Computed values

compound & functional & height of Mo above the clean surface's top atoms [Å] & displacement of Mo from the lattice site [Å] & distance from Mo to the nearest Ru [Å] & distance from Mo to the nearest Al [Å] & Bader charge of Mo [e] & largest displacement of a host atom [Å] \\
\hline
substitutional Mo at the Ru site 2.1 Å below the Al/Ru-terminated RuAl(110) surface & rev-vdW-DF2 & -1.72 & 0.39 & 2.42 & 2.73 & 0.04 & 0.46 \\